Simulation summary

r²SCAN on r²SCAN+rVV10 geometries predicts that a C atom (in C2H6Al; bonded to 3 H and Al) of the adsorbed product of the step O-H* + AlMe3 → O-AlMe2* + CH4 on hydroxylated monoclinic HfO2(-111), with 2.3 terminal OH and 2.3 bridging OH per nm² (coverage 0.76 per nm²) (remark: the product may have lower forms) has a Bader charge on C in the ground state of -0.69 e, a Bader charge on C in the core-hole state, including the charge of the hole of -1.35 e and a core-hole-induced increase in the adsorbate's Bader electron count (overestimates CT) of 0.11.